Computed values

We ran r²SCAN on Al substituting for W at the (112)[1-10] symmetric tilt grain boundary in C11b WSi2 (one solute atom per 0.82 nm²) (remark: not checked against measurements) and found that its min E<sub>seg</sub> vs. substitutional solute in bulk WSi<sub>2</sub> (E<sub>seg</sub> < 0: segregation favored) is -1.60 eV.